Computed values

- α-quartz SiO2 (P3221), Al on Si's site next to interstitial F, net spin 1 μB at charge -1 and 0 μB at charge -2: hybrid DFT (HSE06) (remark: it has rearranged away from the named sites; the pair isn't bound at some charges; other motions may carry the capture; such barriers missed their lab check, and real ones can be far lower) activation barrier for capture of a hole at charge -2, Marcus model 0.40 eV